First-principles data

Crystal & Space group & System & Method & Result \\
\hline
BaTa$_2$O$_6$ & #12 & - & r2SCAN+D3(BJ)-ATM & lowest zone-center optical phonon frequency (negative if imaginary) 79.62 1/cm; mean clamped-ion dielectric constant 3.671; directionally averaged long-wavelength refractive index 1.916 \\
ZrZn$_5$ & #65 & - & DFT-r2SCAN & lowest zone-center optical phonon frequency (negative if imaginary) 85.97 1/cm \\
Sr4La2AlInO2 & I4/mmm & on the lattice of Ca4La2AlInO2 & DFT-PBEsol & lowest zone-center optical phonon frequency (negative if imaginary) -38.87 1/cm \\
SbSe & #164 & - & optPBE-vdW & lowest zone-center optical phonon frequency (negative if imaginary) 16.42 1/cm \\
sodalite-type Ca$_4$Al$_6$O$_{13}$ & - & - & MACE-MPA-0 (machine-learned potential) & lowest zone-center optical phonon frequency (negative if imaginary) 71.42 1/cm \\
NiSb$_2$ & #225 & - & DFT-r2SCAN & lowest zone-center optical phonon frequency (negative if imaginary) 117.3 1/cm \\
Mg$_2$PbZnSe$_4$ & #121 & - & DFT-r2SCAN & lowest zone-center optical phonon frequency (negative if imaginary) 53.68 1/cm \\
ZrTiV4 & F-43m & - & DFT-PBEsol & lowest zone-center optical phonon frequency (negative if imaginary) 70.79 1/cm \\
CaIrCuZn & #160 & - & DFT-PBEsol & lowest zone-center optical phonon frequency (negative if imaginary) 80.49 1/cm \\
RuCu$_3$ & #139 & - & PET-MAD-S 1.6 (machine-learned potential) & lowest zone-center optical phonon frequency (negative if imaginary) 149.7 1/cm \\
Hf$_2$Nb$_2$Cu & #139 & - & PET-OMat-S (machine-learned potential) & lowest zone-center optical phonon frequency (negative if imaginary) 61.62 1/cm \\
Pb$_3$HgSe$_4$ & #123 & - & GFN1-xTB (tight binding) & lowest zone-center optical phonon frequency (negative if imaginary) 31.45 1/cm \\
Bi2S2Se & R-3m & +1.6% uniaxial strain along [1-100], other dimensions held & r2SCAN+D3(BJ) & lowest zone-center optical phonon frequency (negative if imaginary) 40.60 1/cm \\
RhCu & #99 & - & PET-OMat-S (machine-learned potential) & lowest zone-center optical phonon frequency (negative if imaginary) 79.42 1/cm \\
Ti$_2$V$_3$Pd & #166 & - & DFT-PBEsol & lowest zone-center optical phonon frequency (negative if imaginary) 152.8 1/cm \\
WCo3Al2 & P4/mmm & +1.5% biaxial strain in the (001) plane & PET-OMat-S (machine-learned potential) & lowest zone-center optical phonon frequency (negative if imaginary) 121.0 1/cm \\